Calculated properties

(100)-oriented Si slab with a 2×1 reconstruction and every dimer atom singly terminated by Cl, one impact of a neutral 25 eV Ar atom, incident along the normal, on a line that passes 1.91 Å from Si 1.2 Å below the top and 0.14 Å from Si 2.5 Å below the top, slab at 0 K, depths below the host's highest atom, negative above it by r2SCAN molecular dynamics (remark: the slab is thin for this impact; one trajectory, not a mean) -> depth of the projectile (at 557.2 fs) 3.27 Å
polar Pca2₁ HfO2 containing Mg on 6.25% of cation sites together with compensating O-site vacancies on 3.12% of O sites, stress-free, one quasi-random Hf30Mg2O62 cell by DFT-HSE06 (remark: not checked against measurements) -> Hill bulk modulus 210 GPa, Hill shear modulus 104 GPa